First-principles data

formula & system & functional & remark & core-level Ru 3d5/2 binding-energy shift (relative to Ru bonded to 8 C in gaseous RuCpEt(CO)2) [eV] \\
\hline
α-cristobalite SiO2(101) surface with 4.9 single silanol groups per nm² & Ru atom (in a molecule with no bond to the surface; bonded to 8 C) of intact adsorbed RuCpEt(CO)2, surface coverage 0.61 nm⁻² & PBEsol ΔSCF on r²SCAN+rVV10 geometries & not checked against measurements; less sure for a transition metal in a compound & 0.26 \\